clean alpha-Al2O3 (0001), band of the symmetric C-H stretch of CH3 bonded to N (2 modes per cell) at the reacting site after the step SiMe2(NMe2)2 → SiMe2(NMe2)* + NMe2*, 1.4 nm² cell / GGA-PBEsol (remark: not checked against measurements; other bonds also changed, which the equation doesn't show; the product may have lower forms) / integrated IR absorption intensity per cell, polarised along the surface normal 19 km/mol
α-cristobalite SiO2(101) with a single-silanol density of 4.9 nm⁻², band of the bend of OH bonded to Si (mixed with the Si-O stretch of OH bonded to Si; motion of the slab's own bonds; 2 modes per cell) at the reacting site before the step O-H* + HfI4 → O-HfI3* + HI, 1.6 nm² cell / GGA-PBEsol (remark: not checked against measurements; rough, from few k-points) / absolute IR intensity A per cell (E ∥ surface, both directions summed) 210 km/mol
aminated monoclinic HfO2(001) covered with bridging NH2 (3.8 per nm²) and bridging OH (3.8 per nm²), band of the rock of NH2 bonded to two Hf (3 modes per cell) at the reacting site before the step N-H* + HfCl4 → N-HfCl3* + HCl, 1.1 nm² cell / GGA-PBEsol (remark: not checked against measurements) / integrated IR absorption intensity per cell, polarised along the surface normal 2.0 km/mol
amorphous InGaZnO4 surface carrying 6.9 × 10¹⁴ OH/cm², band of the rock of CH3 bonded to C (mixed with the C-C stretch of CH3 bonded to C; the highest in wavenumber of 3 such; one mode per cell) at the reacting site before the step O-SiH2(NHtBu)* + H2O → O-SiH2(OH)* + tBuNH2 (earlier: SiH2(NHtBu)2 binds at O-H and loses NHtBu as tBuNH2), 1.2 nm² cell / GGA-PBEsol (remark: not checked against measurements; one small patch, and a learned potential made the glass; rough, from few k-points) / absolute IR intensity A per cell (E ∥ surface, both directions summed) 26 km/mol
bare Mo(110) surface, band of the rock of CH3 bonded to N (the 3rd highest in wavenumber of 4 such; one mode per cell) at the reacting site before the step NMe2* → NMe* + CH3* (earlier: NMe2 is adsorbed alone), 1.1 nm² cell / rev-vdW-DF2 (remark: not checked against measurements) / integrated IR absorption intensity per cell, polarised along the surface normal 0.0 km/mol
(2×1) reconstruction of clean Si(001), band of the Si-H stretch of SiH bonded to three Si (one mode per cell) at the reacting site after the step SnH4(g) → SnH3* + H* (at neighbouring atoms of two dimers in one row (bare Si and bare Ge)), 2.4 nm² cell / r²SCAN+rVV10 (remark: not checked against measurements; the product may have lower forms) / integrated IR absorption intensity per cell, polarised along the surface normal 10 km/mol
O/Ru(0001) at θ = 1/4 ML, hcp hollow sites, (2×2), band of the antisymmetric Ru-O stretch of O bonded to four Ru (the lower in wavenumber of 2 such; one mode per cell) at the reacting site after the step RuCp2 → Ru(C5H5)* + C5H5*, 1.0 nm² cell / GGA-PBEsol (remark: not checked against measurements; the product may have lower forms) / integrated IR absorption intensity per cell, polarised along the surface normal 0.0 km/mol
bare Ir(111) surface, band of the symmetric C-H stretch of CH3 bonded to Ir (one mode per cell) at the reacting site after the step SiMe3* → SiMe2* + Me* (earlier: SiMe3(NMe2) dissociates at its bond to NMe2), 1.0 nm² cell / r²SCAN+rVV10 (remark: not checked against measurements; the product may have lower forms) / integrated IR absorption intensity per cell, polarised along the surface normal 6.0 km/mol
clean 2×1-reconstructed Si0.75Ge0.25(001) surface, band of the scissor of AsH2 bonded to Si (one mode per cell) at the reacting site after the step AsH3(g) → AsH2* + H* (at the two atoms of one dimer (bare Si and bare Si)), 2.4 nm² cell / GGA-PBEsol (remark: not checked against measurements; the product may have lower forms; rough, from few k-points) / absolute IR intensity A per cell (E ∥ surface, both directions summed) 26 km/mol
β-Si3N4(10-10) functionalized with NH2 at 4.5/nm² and NH at 4.5/nm², band of the symmetric N-H stretch of NH2 bonded to Si (one mode per cell) at the reacting site after the step N-H* + Hf(NMe2)4 → N-Hf(NMe2)3* + HNMe2, 1.3 nm² cell / GGA-PBEsol (remark: not checked against measurements; the product may have lower forms; rough, from few k-points) / absolute IR intensity A per cell (E ∥ surface, both directions summed) 27 km/mol
bare h-La2O3(0001), band of the antisymmetric La-O stretch of O bonded to three La and Si (2 modes per cell) at the reacting site after the step SiMe3(NMe2) → SiMe3* + NMe2*, 1.2 nm² cell / GGA-PBEsol (remark: not checked against measurements; the product may have lower forms; less sure, as it couples to atoms that were held; rough, from few k-points) / absolute IR intensity A per cell (E ∥ surface, both directions summed) 250 km/mol
(10-10) surface of AlN with one OH group bonded to each outermost aluminum and one hydrogen atom to each outermost nitrogen, band of the bend of OH bonded to Al (mixed with the Al-O stretch of OH bonded to Al; one mode per cell) at the reacting site after the step O-H* + Hf(NMe2)4 → O-Hf(NMe2)3* + HNMe2, 0.9 nm² cell / GGA-PBEsol (remark: not checked against measurements; the product may have lower forms; rough, from few k-points) / absolute IR intensity A per cell (E ∥ surface, both directions summed) 94 km/mol